| Compound | Symmetry | Case | Theory | Remark | Result |
|---|---|---|---|---|---|
| L12 LaPd3 | Pm-3m | (111) surface, 4.8 Å film | PBEsol | - | DOS within ~0.2 eV of E<sub>F</sub> 0.343 states/eV per atom |
| rock-salt ZrN | Fm-3m, No. 225 | - | rVV10 | - | DOS within ~0.2 eV of E<sub>F</sub> 0.328 states/eV per atom; average band velocity magnitude at E<sub>F</sub> 10.28 10⁵ m/s |
| NbWMoS<sub>6</sub> | Cm, No. 8 | 2D slab, 1 layer thick | PBE+D3(BJ) | - | DOS within ~0.2 eV of E<sub>F</sub> 0.380 states/eV per atom |
| fcc Co(001) surface | - | film 8.7 angstroms in thickness | PBEsol | - | DOS within ~0.2 eV of E<sub>F</sub> 1.159 states/eV per atom; electron spin polarization in an energy window around E<sub>F</sub> -74.85 %; maximum atom-resolved spin moment 1.864 μ_B |
| Al3Ni2 | - | (0001) film, about 10 Å thick, with Ti for the outermost Al | PBEsol | - | DOS within ~0.2 eV of E<sub>F</sub> 0.591 states/eV per atom |
| Sr<sub>2</sub>AgO<sub>4</sub> | I4/mmm, No. 139 | - | vdW-DF | doubtful | DOS within ~0.2 eV of E<sub>F</sub> 0.287 states/eV per atom |
| ZrPtSi<sub>2</sub>(100) surface | Pmn2<sub>1</sub>, No. 31 | film 8.2 angstroms in thickness | BLYP | - | DOS within ~0.2 eV of E<sub>F</sub> 0.380 states/eV per atom |
| CsCl-type FeCo(110) surface | - | film 5.9 angstroms in thickness | PBEsol | - | DOS within ~0.2 eV of E<sub>F</sub> 0.768 states/eV per atom; electron spin polarization in an energy window around E<sub>F</sub> -53.09 %; maximum atom-resolved spin moment 2.803 μ_B |
| Li<sub>2</sub>AgCd | - | film with its surfaces parallel to the (110) planes, slab thickness of about 9 Å | r²SCAN | - | DOS within ~0.2 eV of E<sub>F</sub> 0.508 states/eV per atom |
| HfZrN<sub>2</sub>(110) surface | P4/mmm, No. 123 | film 4.5 angstroms in thickness | PBE | - | DOS within ~0.2 eV of E<sub>F</sub> 0.460 states/eV per atom |
| 1T-TaSe<sub>2</sub> | - | 2D slab, thickness of 3 layers | rev-vdW-DF2 | - | DOS within ~0.2 eV of E<sub>F</sub> 0.511 states/eV per atom |
| CoNiAl<sub>2</sub>(010) surface | Pmc2<sub>1</sub>, No. 26 | film 4.9 angstroms in thickness | revPBE | - | DOS within ~0.2 eV of E<sub>F</sub> 0.470 states/eV per atom |
| B2 ScRu(110) surface | Pm-3m, No. 221 | film 11.2 angstroms in thickness | PBEsol | - | DOS within ~0.2 eV of E<sub>F</sub> 0.826 states/eV per atom |
| Ga2AlPSb2 | P3m1 | - | PBE | - | DOS within ~0.2 eV of E<sub>F</sub> 0.040 states/eV per atom |
| B33 ZrNi | Cmcm | (110) surface, 9.4 Å film | PBE | - | DOS within ~0.2 eV of E<sub>F</sub> 0.861 states/eV per atom |
| MnOF | Pnma, No. 62 | 2D slab, 1 layer thick | LDA | - | DOS within ~0.2 eV of E<sub>F</sub> 0.256 states/eV per atom; electron spin polarization in an energy window around E<sub>F</sub> 100 %; maximum atom-resolved spin moment 3.931 μ_B |
| BeFeNiSi | - | (110) film, about 8 Å thick | PBEsol | doubtful: a missing or small moment may come from starting with too little spin, or none | DOS within ~0.2 eV of E<sub>F</sub> 0.693 states/eV per atom |
| IrSi<sub>2</sub> | Fm-3m, No. 225 | - | LDA | - | DOS within ~0.2 eV of E<sub>F</sub> 0.346 states/eV per atom; average band velocity magnitude at E<sub>F</sub> 8.024 10⁵ m/s |
| WMo(010) surface | Imma, No. 74 | film 6.7 angstroms in thickness | LDA | - | DOS within ~0.2 eV of E<sub>F</sub> 0.836 states/eV per atom |
| rock-salt LuBi | - | - | LDA | - | DOS within ~0.2 eV of E<sub>F</sub> 0.152 states/eV per atom; average band velocity magnitude at E<sub>F</sub> 7.064 10⁵ m/s |
| FeNbSe<sub>4</sub> | Cm, No. 8 | - | PBEsol | - | DOS within ~0.2 eV of E<sub>F</sub> 0.323 states/eV per atom |
| Cd(001) surface | I4/mmm, No. 139 | film 4.3 angstroms in thickness | PBEsol | doubtful | DOS within ~0.2 eV of E<sub>F</sub> 0.542 states/eV per atom |
| NiHI | P63/mmc | (11-20) surface, 8.8 Å film | PBE | - | DOS within ~0.2 eV of E<sub>F</sub> 0.653 states/eV per atom |
| C11b WSi<sub>2</sub>(001) surface | - | film 11.7 angstroms in thickness | rev-vdW-DF2 | - | DOS within ~0.2 eV of E<sub>F</sub> 0.496 states/eV per atom |